According to PBEsol, Hf-alloyed CaTiO3 perovskite with 5 Hf on the Ti sublattice per 8 formula units (single SQS cell clamped at its stress-free shape and volume, P1 space group, pseudocubic setting with a ≤ b ≤ c, one domain, T = 0 K) (remark: the same calculation in r2SCAN+rVV10 missed its lab check; the cell is polar, so this may be a frozen ferroelectric's response; r2SCAN+rVV10 overestimates undoped CaTiO3's permittivity) has a lowest principal static k-value of 32.6, an intermediate principal value of the static permittivity tensor of 40.2 and a static relative permittivity ε_r (maximum principal value) of 46.3.
According to PBEsol, the band of the symmetric W-F stretch of F bonded to W (mixed with the bend of OH bonded to two Hf; one mode per cell) at the reacting site after the step O-H* + WF6 → O-WF5* + HF on hydroxylated monoclinic HfO2(-111), with 2.3 terminal OH and 2.3 bridging OH per nm² (1.3 nm² cell) (remark: the product may have lower forms) has a ⟨d⟩ of the stretching bonds of 1.852 Å.